Calculated properties

r²SCAN predicts that In2W2O5 [P21/c, No. 14] (remark: the magnetic order is undecided) has a magnetization M of 0.0 μ_B/atom.
r²SCAN predicts that LaCrCoSi2 [P4/nmm, No. 129] has a magnetization M of 0.0 μ_B/atom.
r2SCAN+rVV10 gives Be2O(CN2) [P-4m2, No. 115] a magnetization M of 0.0 μ_B/atom.
r2SCAN+rVV10 predicts that InAlNbTe5 [P2, No. 3] (remark: the magnetic order is undecided) has a magnetization M of 0.1 μ_B/atom.
r2SCAN+U gives CuCoInO4 [P21/c] a magnetization M of 0.0 μ_B/atom.
r2SCAN+rVV10 gives Mn2Zn3Sb4 [P21, No. 4] (remark: the magnetic order is undecided) a magnetization M of 0.8 μ_B/atom.
r2SCAN+rVV10 predicts that IrN2O7 [P21, No. 4] (remark: the magnetic order is undecided) has a magnetization M of 0.0 μ_B/atom.
r2SCANh predicts that CuGaVO5 [Pnma, No. 62] has a magnetization M of 0.0 μ_B/atom.
r²SCAN predicts that BaTiP2 [C2/c] has a magnetization M of 0.0 μ_B/atom.
r²SCAN gives YGe3N5 [P21/c, No. 14] a magnetization M of 0.0 μ_B/atom.
r²SCAN gives MgGa2TiO6 [R-3] a magnetization M of 0.0 μ_B/atom.
r2SCAN+rVV10 gives Au2Ir2Te5 [R-3m] a magnetization M of 0.0 μ_B/atom.